{"formula": "AlN (space group P6_3mc) doped with 6.7×10²⁰ cm⁻³ of Ge replacing 1.39% of the Al atoms", "case": "neutral dopants arranged periodically, fixed undoped r2SCAN cell, without spin-orbit interaction", "xc": "TASK on r2SCAN geometries", "remark": "not checked against measurements", "mean energy of the majority-spin Ge p level in the conduction band (above the valence band edge) [eV]": 6.38, "bottom of the majority-spin Ge p level in the conduction band (above the valence band edge) [eV]": 6.18, "top of the majority-spin Ge p level in the conduction band (above the valence band edge) [eV]": 6.46, "filling of the majority-spin Ge p level in the conduction band [%]": 0.0, "share on Ge of the majority-spin Ge p level in the conduction band [%]": 33}